First-principles data

Q: What does optB88-vdW//rev-vdW-DF2 give for the reaction MoO(PhEt)* → MoO* + PhEt* on Mo(111) (PhEt: ethylbenzene) (remark: this method puts whole depositions too far uphill)?
A: The reaction energy with each species adsorbed separately is 0.28 eV.

Task: estimate the DFT-PBEsol result for the band of the bend of SiH bonded to two Cl and Ge (the lower in wavenumber of 2 such; one mode per cell) at the reacting site after the step SiH2Cl2(g) → SiHCl2* + H* (at the two atoms of one dimer (bare Si and bare Ge)) on pristine Si(001)(2×1) (2.4 nm² cell) (remark: not checked against measurements; the product may have lower forms; rough, from few k-points).
Answer: total in-plane IR intensity per cell (both components added) 99 km/mol

Task: estimate the r2SCAN on r2SCAN+rVV10 geometries result for one Ne atom in amorphous SiO2 of low density (at one cell's bottleneck, in a ring of 8 Si and 8 O atoms, centred 2.29 Å from the nearest atom of the undisturbed glass, closest contact Ne to O 2.51 Å) (remark: not checked against measurements; the glass is a bond-switching model).
Answer: permeation energy barrier ΔE_perm (top of the easiest pathway through the glass, with the free gas as zero) 0.22 eV and energy barrier for diffusion along the easiest path through the glass (highest point minus lowest-energy site) 0.27 eV

Task: estimate the PBEsol + a wind-force scattering model result for the exchange of a solute Rh atom with a neighboring Ir vacancy in Ir in Fm-3m, #225 (2.72 Å jump with fractional vector 0, 0.5, 0.5) (remark: the same calculation in r2SCAN missed its lab check; the calculated sign isn't robust; its sign is often wrong in transition metals).
Answer: wind effective valence times resistivity, K, with the current parallel to the atomic jump (negative sign for a wind force along the electron flow) -2 uOhm cm

Task: estimate the r2SCAN ΔSCF result for a Ga atom (neighbours O at 1.76, 1.82 and 1.94 Å; H at 1.72 Å; nearest metal Zn at 3.03 Å; 1.72 Å from the defect) at an O vacancy holding one H (charge +1; as H on metal; the missing O was bonded to 1 In and 2 Ga; nearest metals Ga at 1.8 Å, Ga at 1.8 Å, In at 2.2 Å, Zn at 3.4 Å and In at 3.4 Å) in low-density non-crystalline InGaZnO4 (mass density 5.53 g/cm³) (remark: not checked against measurements; a learned potential made the glass; without the cell's charged background, about 0.2 eV higher per unit of positive charge).
Answer: ΔBE(Ga 2p) relative to the Ga mean in the defect-free film 0.69 eV

Q: What does r2SCAN-D4//ωB97X-D3(BJ) give for the gas-phase ion-pair formation e⁻ + SnCp(OH) → Sn(OH)⁺ + Cp⁻ + e⁻ (remark: not checked against measurements)?
A: The reaction threshold energy from thermochemistry at 0 K is 7.71 eV.

Q: What does RPBE//rev-vdW-DF2 give for the reaction Ti(CH3CH(CH3)O)4(g) + 4 SiHCl3(g) → TiSi2(s) + 2 SiCl4(g) + 4 CH3C(CH3)O(g) + 2 H2(g) + 4 HCl(g) (remark: this method missed its lab check, putting depositions too far uphill)?
A: The E_elec(products) − E_elec(reactants) is 7.45 eV, the reaction free energy ΔG(T = 200 °C, p_i = 1 bar for each gas) is 1.93 eV, the reaction free energy ΔG(T = 300 °C, p_i = 1 bar for each gas) is 0.93 eV and the reaction free energy ΔG(T = 400 °C, p_i = 1 bar for each gas) is -0.06 eV.

Task: estimate the harmonic transition-state theory on rev-vdW-DF2 result for the reaction cyclo[C(CC)CCCCHCH]* → CCHCHC(CC)CC* on Ru(10-11) (remark: this method missed its lab check on barriers).
Answer: log10 k_f(200 °C) in s⁻¹ 5.7, log10 k_f(300 °C) in s⁻¹ 7.0, log10 k_f(400 °C) in s⁻¹ 8.0 and common logarithm of the rate constant of the back reaction in s⁻¹ at 300 °C -0.7

Q: What does rev-vdW-DF2//r2SCAN+rVV10 give for the reaction [C5H6N]* + Ru(tmm)(CO)3 → [C5H6N]Ru(tmm)(CO)2* + CO (Ru(tmm)(CO)3 = tricarbonyl(trimethylenemethane)ruthenium) at a full inhibitor layer of pyridine (bound by pyridine + H* → C5H6N*; 1.4 per nm²) on amorphous TiO2 surface bearing 4.1 OH groups per nm² (1.46 nm² cell) (remark: not checked against measurements; from a constrained structure, not a true saddle; one patch of a glass that a learned potential made; the reference layer relaxed to a lower form)?
A: The energy of the transition state with respect to the separated reactants is 1.95 eV and the activation barrier relative to the adsorbed state is 2.55 eV.

Q: What does rev-vdW-DF2 give for NEt3 adsorbed on W(110), with half a layer of O in threefold hollows (2×1) (coverage 0.88 per nm², intact) (remark: not checked against measurements)?
A: The E_slab+ads − E_slab − E_ads,free is -0.77 eV.

Task: estimate the harmonic transition-state theory on RPBE//rev-vdW-DF2 result for H atom transfer from adsorbed CH3NCH2 to the Al-terminated RuAl(100) surface, leaving CH3NCH*.
Answer: log10 k_f(200 °C) in s⁻¹ 9.9, log10 k_f(300 °C) in s⁻¹ 10.5, log10 k_f(400 °C) in s⁻¹ 11.0, log10 of the reverse rate constant in s⁻¹ at 300 °C, per site at unit coverages 8.9 and log10 of the fraction of gas-phase collisions with the surface that lead to reaction at 300 °C -0.2

Q: What does scalar-relativistic r2SCAN give for an isolated neutral Mg–Cs atom pair (lowest electronic state found, relative to the separate atoms) (remark: not checked against measurements)?
A: The E_int at R = 3 Å is 0.607 eV, the E_int at R = 3.25 Å is 0.291 eV, the E_int at R = 3.5 Å is 0.042 eV and the E_int at R = 3.75 Å is -0.093 eV.

Task: estimate the hybrid DFT (HSE06) result for Lu-doped wurtzite Al0.75Sc0.25N with Lu on 4.17% of cation sites (stress-free, one quasi-random Al34Sc12Lu2N48 cell, single domain) (remark: not checked against measurements).
Answer: piezoelectric coefficient e33 2.28 C/m², piezoelectric coefficient e31 -0.71 C/m², piezoelectric coefficient e15 -0.27 C/m² and e31,f -1.97 C/m²

Task: estimate the r2SCAN-D4//ωB97X-D3(BJ) result for the homogeneous gas-phase protolytic reaction between Al(C2H5)3 and CH3OH producing Al(C2H5)2(CH3O) and C2H6.
Answer: reaction enthalpy ΔH_r (298 K) -157.4 kJ mol⁻¹

Task: estimate the CCSD(T)//ωB97X-D3(BJ) result for the gas-phase dissociation EtNH2 → CH3CHNH2 + H (parent molecule: ethylamine) (remark: not checked against measurements).
Answer: bond cleavage energy at 0 K 3.89 eV

Task: estimate the r2SCAN+rVV10 with HSE06 band edges result for a nitrogen interstitial in alpha-GeSe (remark: a charge may not be stable; a lower state may be missing; a further charge may be stable).
Answer: lowest thermodynamically stable charge state -3 e

Q: What does PBE0-D3(BJ)//ωB97X-D3(BJ) give for the gas-phase dissociation Al(OMe)3 → Al(OMe)2 + OCH3 (remark: not checked against measurements)?
A: The bond cleavage energy at 0 K is 4.59 eV.

Task: estimate the HISS result for Cl on O's site in amorphous In-Ga-Zn oxide (In:Ga:Zn = 5:1:6) (mean over sites) (remark: a learned potential made the glass; not checked against measurements; some sites trap no further electrons; some of its traps are shallow in r2SCAN, and may ionise in a larger cell).
Answer: transition level (+/-) below E_c -0.68 eV

Q: What does DFT (r2SCAN) give for a freestanding 0.18 nm thick membrane with (010) surface orientation, made of Ni2Si in Pnma, #62 (1 atomic layer, 300 K, current along [001]) (remark: not checked against measurements; magnetic here, unlike the bulk, perhaps spuriously)?
A: The width-normalised Sharvin conductance G_Sh/W is 2.03 G₀/nm, the ballistic Landauer conductance per cross-sectional area G/A is 0.852 ×10¹⁵ S/m², the ballistic conductance per unit area normalised by its bulk value is 1.41, the bulk-normalized conductivity (CRTA, same τ as bulk) is 1.70 and the majority-spin fraction of the ballistic conductance is 68 %.

Task: estimate the ωB97M-V/SMD//B3LYP-D4 result for the third transition state in the aqueous cleavage of the Si-O bond of Si(OH)F2-OSiH3 (a cluster model of SiO2) by H3PO4 with H3O⁺ (3 further explicit waters, etchant at 1 mol/L, its parts already together, associative path; at this point: Si-O breaks).
Answer: Si-O Wiberg bond order (bond to the leaving group) 0.20, IAO-derived charge of the silicon center 2.04 e and IAO partial charge of the leaving oxygen atom -0.87 e

Task: estimate the CCSD(T)//PBE0-D3(BJ) result for the gas-phase reaction TaCl4(NMe2) → TaHCl4 + MeN=CH2 (remark: not checked against measurements).
Answer: ΔrH(298 K) 210.9 kJ mol⁻¹

Task: estimate the DFT (r2SCAN) result for C on N's site next to a vacancy of N in β-Si3N4 in P63/m (charge 0, on the N site with 3 Si at 1.73 Å and the N site with 3 Si at 1.73 to 1.74 Å).
Answer: Bader charge of one Si atom 1.4 Å from the defect center 2.80 e, Bader charge of one Si atom 2.0 Å from the defect center 2.32 e, average net Bader charge of 4 nitrogen atoms at a distance of 2.6 Å from the defect centre -2.31 e, average net Bader charge of 2 silicon atoms at a distance of 2.7 Å from the defect centre 3.03 e, Bader charge of one Si atom 2.9 Å from the defect center 2.26 e and average net Bader charge of 2 nitrogen atoms at a distance of 3.2 Å from the defect centre -2.31 e

Task: estimate the r2SCAN+rVV10 on rescaled r2SCAN geometries result for a neutral vacant carbon site in AlCTi2 in P63/mmc, #194 (removed C referred to the pure element) (remark: not checked against measurements).
Answer: formation energy E_f 3.40 eV

Task: estimate the LAK on r2SCAN geometries result for an In atom (neighbours O at 2.07, 2.09, 2.19, 2.27 and 2.32 Å; nearest metal Ga at 2.97 Å; 2.39 Å from the defect) at an O vacancy holding one H (charge 0; as H on metal; the missing O was bonded to 3 In and 1 Zn; nearest metals In at 1.8 Å, Zn at 2.1 Å, In at 2.2 Å, In at 2.4 Å and Ga at 3.3 Å) in amorphous 2:1:1 indium-gallium-zinc oxide (remark: not checked against measurements; a learned potential made the glass; it may ionize in a larger cell; the isotropic part lacks core polarization; this form is never the stable one in HSE06).
Answer: isotropic hyperfine constant A_iso of ¹¹⁵In 1874 MHz, principal hyperfine parameter A_ii of ¹¹⁵In (smallest in magnitude) 1811 MHz, principal ¹¹⁵In hyperfine coupling constant of intermediate magnitude 1815 MHz and largest-magnitude principal value of the ¹¹⁵In hyperfine tensor 1997 MHz